First-principles data

r2SCAN-D4//ωB97X-D3(BJ) run on gas-phase ion-pair formation e⁻ + InCl2(NHtBu) → InCl2⁻ + NHtBu⁺ (rearranged) + e⁻ (remark: not checked against measurements) finished: thermochemical threshold at 0 K = 4.31 eV
r2SCAN-D4//ωB97X-D3(BJ) run on gas-phase dissociative electron attachment e⁻ + GaCl(NEt2) → Ga(NEt2) + Cl⁻ (remark: not checked against measurements) finished: thermochemical threshold at 0 K = -0.90 eV
ωB97M-V//ωB97X-D3(BJ) run on gas-phase dissociation SnH3(NMe2)⁻ → SnH2(NMe2)⁻ + H (remark: not checked against measurements; the ion is at best metastable) finished: energy change on dissociation at 0 K = 0.91 eV
scalar-relativistic r2SCAN run on free pair of neutral silicon and krypton atoms, lowest electronic state found, unrestricted calculation finished: ⟨S²⟩(R = 1.8 Å) = 2.02, ⟨S²⟩(R = 2 Å) = 2.02, ⟨S²⟩(R = 2.2 Å) = 2.02, ⟨S²⟩(R = 2.4 Å) = 2.02, ⟨S²⟩(R = 2.6 Å) = 2.01, ⟨S²⟩(R = 2.8 Å) = 2.01
r2SCAN with HSE06 band edges run on hexagonal La2O3 (space group P-3m1), Cr_La defect (remark: less sure for a partly filled d or f shell; r2SCAN misplaces the host's 4f levels; a charge may not be stable; the host's gap may be too narrow; this method missed its lab check) finished: (+/0) CTL above the VBM = 3.12 eV, donor ionization energy (+/0) = 2.16 eV, acceptor ionization energy (0/-) = 3.18 eV, (0/-) CTL below the CBM = 2.10 eV, (-/2-) CTL above the VBM = 4.68 eV, (-/2-) CTL below the CBM = 0.60 eV
HSE06 on r2SCAN+rVV10 geometries run on a 5-layer stack of WSe2 in AbA BcB CaC AbA CaC stacking, sites lettered from the bottom, anions in capitals (remark: not checked against measurements) finished: conduction band edge at a fraction 0.56 of the path from Γ to K with respect to the vacuum level above the slab = -3.610 eV, share of the CBM partial charge density in layer 1 from the bottom = 22 %, share of the CBM partial charge density in layer 2 from the bottom = 37 %, share of the CBM partial charge density in layer 3 from the bottom = 27 %, share of the CBM partial charge density in layer 4 from the bottom = 11 %, share of the CBM partial charge density in layer 5 from the bottom = 4 %
r2SCAN run on N_O defect in a-In-Zn-O (In/Zn = 1/1), originally four-coordinate O site, 1.96 Å to Zn, 2.09 Å to In, 2.14 Å to In, 2.22 Å to Zn (remark: a learned potential made the glass; not checked against measurements, and a related check on crystals missed; one site in one model; in a larger cell the conduction band may take its electrons) finished: energy of reaction of ½N2 with the oxygen vacancy of charge 0 to give a filled site of charge -1 (Fermi level at the bottom of the conduction band, negative if energetically favourable) = 1.16 eV, energy of reaction of ½N2 with the oxygen vacancy of charge +2 to give a filled site of charge -1 (Fermi level at the bottom of the conduction band, negative if energetically favourable) = 2.37 eV
ωB97M-V/C-PCM//B3LYP-D4 run on reaction in which HO2⁻ in water oxidizes the silicon–silicon bond of the Si model cluster Si(SiH3)2F-SiH3, 3 additional explicit water molecules, 1 M etchant, stepwise oxidation (remark: this method missed its lab check) finished: complexation free energy at 25 °C (reactant complex minus separated reactants) = 19.1 kJ mol⁻¹, free energy of intermediate 1 (adduct) at 25 °C with respect to the separated reactants = 11.0 kJ mol⁻¹, Gibbs energy of the second transition state relative to the separated reactants (Si-O forms and Si-O breaks, 25 °C) = 12.7 kJ/mol, Gibbs energy of the second intermediate relative to the separated reactants (with the bond whole, 25 °C) = -1.4 kJ/mol, Gibbs energy of the third transition state relative to the separated reactants (Si-O forms and Si-O breaks, 25 °C) = 10.0 kJ/mol, ΔG(INT3, adduct) vs. separated reactants at 25 °C = -36.2 kJ mol⁻¹
r2SCAN+rVV10//rev-vdW-DF2 run on an adlayer of atomic O on Si-terminated PtSi(011) (axes b < a < c), 1.58 nm² cell (remark: not checked against measurements; the surface itself rearranges; lies above a mixture of thinner and denser layers in rev-vdW-DF2; may be far too high, as forms that rebuild the surface were set aside) finished: mean reaction energy per adsorbate for forming the adlayer from O2(g), at 10.1 nm⁻² = -2.94 eV
ωB97M-V//ωB97X-D3(BJ) run on gaseous Co(allyl)(CO)3, name: (allyl)tricarbonylcobalt finished: carbon 2p content of the orbital containing the added electron in the rearranged negative ion = 64 %, cobalt 3d content of the orbital containing the added electron in the rearranged negative ion = 22 %, carbon 2s content of the orbital containing the added electron in the rearranged negative ion = 7 %, square root of the mean-square radius of the rearranged anion's excess-electron orbital = 2.1 Å
r2SCAN run on HfO2:Nd (Pca2₁, 6.25% cation-site substitution, 1.56% of O sites vacant for charge balance), fully relaxed (zero stress), one Hf30Nd2O63 SQS realization, single ferroelectric domain, Voigt axes 1 ∥ long lattice vector and 3 ∥ P counted from fluorite (remark: not checked against measurements) finished: piezoelectric tensor component e33 = -1.37 C m⁻², piezoelectric tensor component e31 = -1.81 C m⁻², piezoelectric tensor component e32 = -1.52 C m⁻², piezoelectric tensor component e15 = -0.33 C m⁻², piezoelectric tensor component e24 = 0.57 C m⁻²
HSE06 run on α-quartz SiO2 (space group P3221), Te on O's site, net spin 2 μB at charge +2 and 1 μB at charge +1, in a metastable form at charge +1 (remark: such values missed their lab check) finished: emission bandwidth at 0 K for electron capture by a center of charge +2 = 0.55 eV, photoluminescence linewidth at 0 K for recombination of a valence-band hole with the defect in charge state +1 = 0.58 eV
r2SCAN run on amorphous InGaZnO_x (In/Ga/Zn molar ratio 1/1/4), O atom (bonded to 1 Ga and 2 Zn; to 1 In, 1 Ga and 2 Zn without the defect; 2.67 Å from the defect) at an O vacancy (charge +2; the missing O was bonded to 1 In, 1 Ga and 1 Zn; nearest metals In at 2.2 Å, Zn at 2.3 Å, Ga at 2.8 Å, Zn at 3.1 Å and Zn at 3.4 Å) (remark: such values missed their lab check; a learned potential made the glass) finished: ¹⁷O quadrupole coupling C_Q (eQV_zz/h) = 4.45 MHz, quadrupolar asymmetry = 0.49
r2SCAN run on amorphous indium-zinc oxide (2:1 In:Zn), Zn atom (bonded to 4 O; 3.72 Å from the defect) at an O vacancy holding one H (charge -1; as H on metal; the missing O was bonded to 3 In and 1 Zn; nearest metals In at 1.8 Å, In at 2.0 Å, Zn at 2.1 Å, In at 3.2 Å and In at 3.4 Å) (remark: such values missed their lab check; a learned potential made the glass; it may ionize in a larger cell; metals trap two of the electrons, and in HSE06 such forms are almost never as stable as charge +1; includes a lasting rearrangement of the glass) finished: ⁶⁷Zn NQCC (C_Q) = -33.2 MHz, quadrupolar asymmetry = 0.29
PBEsol run on isolated Rh adatom on Rh(111) with 0.25 ML of Bi substituted into the surface layer (remark: the added element's arrangement is assumed) finished: nearest Rh neighbor distance in the transition-state geometry of the most favorable hop = 2.34 Å, height above the topmost atom of the clean surface at the saddle point of the lowest-barrier hop = 1.32 Å, q_Bader at the saddle point of the easiest hop = -0.15 e, size of the adatom's Hirshfeld spin moment at the activated state of the easiest hop = 0.00 Bohr magnetons
r2SCAN run on 3C-SiC (space group F-43m), Mo on Si's site finished: Bader charge of the Mo atom in charge state +2 = 1.79 e, Bader charge of the Mo atom in charge state +1 = 1.63 e, Bader charge of the Mo atom in charge state 0 = 1.44 e
PBEsol ΔSCF on r2SCAN geometries run on monoclinic HfO2 (space group P21/c), Pb on Hf's site, charge -2, atom: O with 2 Hf at 1.95 to 2.05 Å and 1 Pb at 2.27 Å, 2.3 Å from the defect (remark: such values missed their lab check) finished: O 1s core-level shift relative to the same site in the perfect crystal = -0.95 eV, O 1s binding energy minus its site-averaged value in the defect-free lattice = -1.19 eV
HSE06 on r2SCAN geometries run on amorphous InGaZnO_x (In/Ga/Zn molar ratio 2/3/1), O atom (bonded to 2 In and 1 Ga; 2.75 Å from the defect) at an O vacancy holding one H (charge +1; as H on metal; the missing O was bonded to 1 In and 2 Ga; nearest metals Ga at 1.8 Å, In at 2.2 Å, Ga at 2.9 Å, Ga at 3.4 Å and Ga at 3.6 Å) (remark: such values missed their lab check; a learned potential made the glass; includes a lasting rearrangement of the glass) finished: ¹⁷O quadrupole coupling C_Q (eQV_zz/h) = 5.79 MHz
HSE06 on r2SCAN geometries run on ZnO (P63mc) with H on 2.78% of the O sites (1.2×10²¹ cm⁻³), periodic array of neutral dopants, at the undoped r2SCAN lattice, site symmetry 3m, no spin-orbit coupling (remark: not checked against measurements; another form is close in energy, and other methods may prefer it) finished: shift of the valence band maximum on doping, referenced to the host atomic cores = -0.043 eV, unfolded spectral weight of the valence band maximum = 89 %, hydrogen character of the valence band edge = 0.0 %, energy shift of the bottom of the conduction band on doping, with the cores of the host atoms lined up = 0.069 eV, unfolded spectral weight of the conduction band minimum = 95 %, atom-projected weight of H at the conduction band edge EC = 2.2 %
r2SCAN ΔSCF on HSE06 geometries run on amorphous SiO2 on an amorphous InGaZnO4 substrate, added Sn atom (bonded to 4 O at 1.92 to 1.98 Å; 2.4 Å into the amorphous InGaZnO4 from the interface) at Sn on Ga's site with added H (charge +2; 3.1 Å into the amorphous InGaZnO4 from the interface) in a stack (remark: atoms' shifts narrowly missed their lab check; one small model of the interface) finished: Sn 3d5/2 peak position (binding energy, amorphous InGaZnO4 VBM at zero, calibrated to one experimental peak) = 485.72 eV
r2SCAN+rVV10 run on individual ruthenium adatom on a two-monolayer pseudomorphic molybdenum film on W(110) (remark: this method missed its lab check on metal adatoms; the added element's arrangement is assumed) finished: adsorption energy referenced to the isolated gas-phase atom (negative if bound) = -6.152 eV
CCSD(T)//ωB97X-D3(BJ) run on gas-phase dissociative ionization e⁻ + SnCl(OMe) → SnCl + OCH3⁺ (rearranged) + 2 e⁻ (remark: not checked against measurements) finished: thermochemical threshold at 0 K = 10.68 eV
r2SCAN ΔSCF on r2SCAN+rVV10 geometries run on bare a-InGaZnO4, F atom (in ClF2; bonded to Cl) of reacted ClF3 (split into ClF2 (on In and O) and F (on Zn)), surface coverage 0.86 nm⁻² (remark: not checked against measurements; one small patch, and a learned potential made the glass; other products may be lower) finished: initial-state part of the F 1s shift (relative to F bonded to Cl in gaseous ClF3, the mean over its unlike such atoms) = 0.92 eV
rev-vdW-DF2 run on the reaction SiHOCH(CH2N(CH3)2)(CH3)* → SiOCH(CH2N(CH3)2)(CH3)* + H* on Si-terminated NiSi2(111) (remark: this method missed its lab check) finished: forward barrier Ea,fwd, referenced to the adsorbed reactant = 0.28 eV